DFT results

According to r2SCAN on HSE06 geometries, a Pt atom occupying a Zr lattice site (Pt_Zr) in monoclinic zirconia (P21/c) (charge +1, spin 1/2, about C1 symmetry, nucleus: Zr with 7 O at 2.03 to 2.38 Å, 2.38 Å from the atom with the most spin) (remark: not checked against measurements) has a quadrupole coupling eQVzz/h of ⁹¹Zr of -41.7 MHz.
According to DFT-HSE06, the Ta-Sr pair (Ta_Hf–Sr_Hf) in HfZrO4 (HZO) (Pc) (polar orthorhombic phase, Hf and Zr in alternate (001) planes, charge 0, spin 1/2, about C1 symmetry, nucleus: Zr with 7 O at 2.01 to 2.33 Å, 2.1 Å from the atom with the most spin) (remark: this charge is never the stable one) has a quadrupole coupling eQVzz/h of ⁹¹Zr of -16.6 MHz, a field-gradient asymmetry η of 0.45, a net spin on the atom (in its Voronoi cell) of -0.013 electrons, a net s spin on the atom (in its PAW sphere) of -0.003 electrons, a net p spin on the atom (in its PAW sphere) of -0.001 electrons and a net d spin on the atom (in its PAW sphere) of -0.010 electrons.
At the r2SCAN on HSE06 geometries level, the vacancy-P pair (V_Si–P_Si) in ZrSiO4 (zirconium silicate) (I41/amd) (charge 0, spin 1/2, about Cs symmetry, nucleus: Zr with 8 O at 2.11 to 2.27 Å, 4.83 Å from the atom with the most spin) shows a quadrupole coupling eQVzz/h of ⁹¹Zr of -15.1 MHz and a net spin on the atom (in its Voronoi cell) of -0.001 electrons.
According to r2SCAN on HSE06 geometries, the Zr-N pair (Zr_Si–N_O) in α-quartz silica (P3221) (charge +2, spin 1/2, about C1 symmetry, nucleus: Zr with 6 O at 1.87 to 2.89 Å and 1 N at 2.17 Å, part of the defect, 2.17 Å from the atom with the most spin) has a quadrupole coupling eQVzz/h of ⁹¹Zr of 25.1 MHz and a net spin on the atom (in its Voronoi cell) of 0.004 electrons.
According to DD-PBE0 on HSE06 geometries, the Zr-Zr pair (Zr_Y–Zr_Y) in cubic yttrium oxide (charge -1, spin 1/2, on the Y site with 6 O at a mean 2.28 Å and the Y site with 6 O at a mean 2.28 Å, about C1 symmetry, nucleus: Zr with 6 O at 2.10 to 2.81 Å, part of the defect, 3.49 Å from the atom with the most spin) (remark: not checked against measurements) has a quadrupole coupling eQVzz/h of ⁹¹Zr of -56.1 MHz.